DFT results

[r²SCAN] GaN (P63mc) with Mn on 2.78% of the Ga sites (1.2×10²¹ cm⁻³), periodic array of neutral dopants, at the undoped r2SCAN lattice, site symmetry 3m (remark: not checked against measurements): interatomic distance from Mn averaged over its first nearest neighbors (1NN) = 1.979 Å, shortest distance from Mn to an atom in its first coordination shell = 1.970 Å, longest bond length around Mn = 2.006 Å, Mn off-center displacement = 0.00 Å, magnetic moment per dopant atom = 4 Bohr magnetons, average distance from the original host atom to its nearest neighbors before substitution = 1.948 Å